| compound | symmetry | case | functional | remark | result |
|---|---|---|---|---|---|
| Sc4Pt2AgAu | R-3m | - | r2SCAN meta-GGA | - | quadrupole coupling size (Au) 18.8 MHz; highest NQR line (Au) 9.38 MHz |
| As(0001) grown on GaF$_{3}$(0001) | - | - | r²SCAN+rVV10 | this method failed a lab check: work of separation | work of separation 0.21 J/m² |
| InCs$_{9}$O$_{4}$ | I4/mcm | - | r²SCAN+rVV10 | - | energy above hull 0.0 meV/atom; cohesive energy 2.60 eV/atom; states at Fermi level 0.07 per eV per atom; unenhanced Sommerfeld coefficient 2.2 mJ/(mol K²) |
| In$_{4}$GeS$_{4}$ | Pa$\bar{3}$ | mobile holes (h⁺) | HSE06 hybrid DFT | - | highest power factor over relaxation time (600 K) 22 ×10¹⁰ W/(m K² s); highest power factor over relaxation time (900 K) 25 ×10¹⁰ W/(m K² s) |
| Ba$_{3}$P$_{2}$O$_{8}$ | R$\bar{3}$m | Y atom occupying a Ba lattice site, Wyckoff site 3a, (x, y, z) = (0, 0, 0), atomic chemical potentials minimizing the defect formation energy | r²SCAN with HSE06 band edges | - | formation energy with Fermi level in mid gap 1.03 eV |
| BiCa$_{4}$Se$_{2}$ | Cmcm | - | r²SCAN+rVV10 | - | formation energy -1.66 eV per atom |
| ZnS | P3m1 | n-type conduction | HSE06+SOC | - | Seebeck coefficient at 300 K (doping 1e+18 per cm³) -284 μV/K; Seebeck coefficient at 300 K (doping 1e+19 per cm³) -111 μV/K; Seebeck coefficient at 300 K (doping 1e+20 per cm³) -27 μV/K |
| KF$_{5}$ | P$\bar{1}$ | - | r2SCAN meta-GGA | - | gap slope with pressure -162 meV/GPa; calculated gap slope with log volume 1.42 eV; calculated least direct gap slope with log volume 1.59 eV; hydrostatic bulk modulus 8.8 GPa |